barium niobium tin oxide (Ba2NbSnO6) (Fm-3m) was studied in HSE06 hybrid DFT (remark: doubtful: it includes the strain energy of another functional's geometry), where its formation energy equals -2.56 eV per atom.
Within DFT (PBEsol), Sr2As2O2Te3 (C2/m) is found to have a formation energy of -1.32 eV per atom.